Task: estimate the HSE06 result for Hf on Al's site next to Y on Al's site in wurtzite AlN (P63mc) (charge 0, spin 1/2, about C1 symmetry, nucleus: Al with 4 N at 1.87 to 1.89 Å, 3.18 Å from the atom with the most spin) (remark: the isotropic part lacks core polarization).
Answer: aluminum-27 A-tensor principal value closest to zero 21.6 MHz, intermediate-magnitude principal component of A(²⁷Al) 21.8 MHz and largest-magnitude principal value of the ²⁷Al hyperfine tensor 24.6 MHz